At the PBEsol level, trigonal Ge3C (P3m1) shows a cell length a of 3.610 Å and a length of lattice vector c of 12.11 Å.

According to PBEsol, a B-for-Si substitution in rhombohedral ordered Ge1.5Si1.5N4 (R3) (1 in 6) has a cell length a of 9.286 Å, a length of lattice vector c of 5.707 Å, a ⟨dNN⟩ (dopant site, 4-fold coordination) of 1.615 Å and a volumetric strain based on volume per atom of -2.445 %.

According to r2SCAN, hexagonal Cu6GaSn (P-6m2) has a cell length a of 5.353 Å, a length of lattice vector c of 4.231 Å, a density ρ of 9.012 g/cm3, a nearest-neighbor distance averaged over all atoms of 2.580 Å and a mean nearest-neighbour (NN) distance of copper for a coordination number of 12 of 2.644 Å.

According to PBEsol, a B-for-C substitution in cubic antiperovskite MgCNi3 (1 in 8) has a cell length a of 3.780 Å, a ⟨dNN⟩ (dopant site, 6-fold coordination) of 1.924 Å and a volumetric strain based on volume per atom of 0.564 %.